Computed values

Crystal  Symmetry  Case  Theory  Remark  Compression modulus [GPa]  experiment
Ti5Co  P4/mmm  -  PET-OMat-S (machine-learned potential)  -  116  -
BAl3As2P2  Pm  -  SevenNet-0 (machine-learned potential)  -  82  -
Ta  Fd-3m  -  BLYP  -  189  Ta (bcc, Im-3m): bulk modulus 196 GPa (single crystal, 300 K, adiabatic)
Sc3IrRhGa  I4/mmm  -  PET-MAD-S 1.6 (machine-learned potential)  -  118  -
Cu3AsTe4  I-42m  -  PET-MAD-S 1.6 (machine-learned potential)  -  53  -
Pb5Se5O  C2/m  -  MACE-MPA-0 (machine-learned potential)  -  28  -
LuOF  R-3m  -  PBEsol  -  154  -
Cs2UO2Br4  C2/m  -  PBEsol  -  13  -
SnSTe  F-43m  on the lattice of ReSTe  HSE06  -  124  -
AgCd2AlTe4  I-42m  -  r²SCAN  -  44  -
HfRh  P4/mmm  -  PET-OMat-S (machine-learned potential)  -  180  -
LiNiGa6  P4/mmm  -  HSE06  -  68  -
La4Al2O  I4/mmm  -  r²SCAN  -  54  -
Sr2PtAuAl12  I4/mmm  -  PET-OMAD-S (machine-learned potential)  -  70  -
Ca3PtPd8  R-3m  -  PBEsol  -  129  -
MnCoZn2  I4/mmm  -  PBEsol  -  145  -
Sr4CuAuSb2  P4/mmm  -  vdW-DF3-opt2  -  40  -
ordered CdSe0.25Te0.75  P3m1  on the lattice of Cd4STe3  SevenNet-0 (machine-learned potential)  -  40  -
CsRbMg2SbP  P-3m1  -  PBEsol  -  24  -
Cu3Au-type ZrIr3  -  at 2 GPa  PET-OMAD-S (machine-learned potential)  -  273  -
ordered Mg0.5Cd0.5  R-3m  -  PBEsol  -  48  -
Ru3Si  Fm-3m  -  HSE06  doubtful: the cell is unstable against strain in DFT  265  -
chalcopyrite AgTlTe2  -  -  PET-OMat-S (machine-learned potential)  -  33  -
Cd2Be2SeTe3  P3m1  -  SevenNet-l3i5 (machine-learned potential)  -  41  -